Calculated properties

a-InGaZnO (In:Ga:Zn = 1:4:1), O atom (bonded to 1 In and 2 Ga; 2.83 Å from the defect) at an O vacancy (charge 0; the missing O was bonded to 3 Ga; nearest metals Ga at 1.4 Å, Ga at 1.7 Å, Ga at 2.4 Å, Ga at 3.5 Å and In at 3.6 Å) by r²SCAN (remark: such values missed their lab check; a learned potential made the glass) → electric quadrupole coupling constant C_Q of the O-17 nucleus 4.46 MHz, quadrupolar asymmetry parameter ηQ 0.32
a-InGaZnO (In:Ga:Zn = 3:2:1), O atom (bonded to 1 In and 2 Ga at 1.83 to 2.12 Å), defect-free, quenched sample 6 by HSE06 on r2SCAN geometries (remark: such values missed their lab check; a learned potential made the glass) → electric quadrupole coupling constant C_Q of the O-17 nucleus 5.30 MHz
Ga-Zn-O in the amorphous phase (Ga:Zn at. ratio 1:5), O atom (neighbours Zn at 1.93 Å (which has 3 O), Zn at 1.94 Å (4 O), Zn at 1.95 Å (4 O), Zn at 2.15 Å (4 O)), defect-free, quenched sample 5, 1 eV broadening, energy scale calibrated to ZnO's measured peak by LAK with a full core hole on r2SCAN geometries (remark: not checked against measurements; a learned potential made the glass) → O K-edge σ_abs at peak 1 of 3 0.88 Mb, σ_peak (O K-edge, 2nd of 3 peaks) 0.83 Mb, O K-edge XAS peak height (absolute cross section, 3rd of 3 peaks) 0.62 Mb
Al on Sn's site in free-standing monolayer SnS (puckered) by r2SCAN+rVV10 (remark: a lower bound, as the guest's own compounds aren't counted; not checked against measurements) → ΔEf, neutral charge state, Sn-rich, Al supplied by fcc Al -0.36 eV, ΔEf, neutral charge state, S-rich, Al supplied by fcc Al -1.13 eV